First-principles data

Task: estimate the PBEsol (partly with r2SCAN force constants) + T-matrix and Boltzmann transport result for the B interstitial in zinc-blende GaAs (charge -1, no free-carrier scattering, 1e20 defects/cm³, 300 K, relaxation-time approximation) (remark: the same calculation in r2SCAN missed its lab check on dopants that give free carriers; the defect's scattering is probably a little low; from a small supercell, whose images affect the defect strongly).
Answer: phonon frequency at 50% cumulative lattice thermal conductivity 0.99 THz and MFP below which phonons contribute 50% of the lattice thermal conductivity 210 nm

Task: estimate the PBEsol (partly with r2SCAN force constants) + T-matrix and Boltzmann transport result for Ce on Zn's site in ZnInGaO4 (R3m) (ordered model, charge +2, no free-carrier scattering, 1e20 defects/cm³, 300 K, relaxation-time approximation) (remark: the same calculation in r2SCAN missed its lab check on dopants that give free carriers; the defect's scattering is probably a little low; the real, disordered material conducts heat much less well).
Answer: phonon frequency at 50% cumulative lattice thermal conductivity 1.3 THz and MFP below which phonons contribute 50% of the lattice thermal conductivity 85 nm

Task: estimate the r2SCAN + T-matrix and Boltzmann transport result for a Mn substitutional on Zn in wurtzite ZnO (P63mc) (charge +1, 4 unpaired electrons, no free-carrier scattering, 1e20 defects/cm³, 300 K, relaxation-time approximation) (remark: this method missed its lab check on dopants that give free carriers; the defect's scattering is probably a little low; leaves out scattering by the defect's spin or reorientation).
Answer: phonon frequency at 50% cumulative lattice thermal conductivity 2.2 THz and MFP below which phonons contribute 50% of the lattice thermal conductivity 77 nm

Task: estimate the PBEsol (partly with r2SCAN force constants) + T-matrix and Boltzmann transport result for a W substitutional on C in 4H-SiC (4H polytype, hexagonal (h) C site, charge +3, 1 unpaired electron, W relaxed off the site, like an interstitial beside a vacancy, no free-carrier scattering, 1e20 defects/cm³, 300 K, relaxation-time approximation) (remark: the same calculation in r2SCAN missed its lab check on dopants that give free carriers; the defect's scattering is probably a little low; leaves out scattering by the defect's spin or reorientation; from a small supercell, whose images affect the defect strongly).
Answer: phonon frequency at 50% cumulative lattice thermal conductivity 2.0 THz and MFP below which phonons contribute 50% of the lattice thermal conductivity 560 nm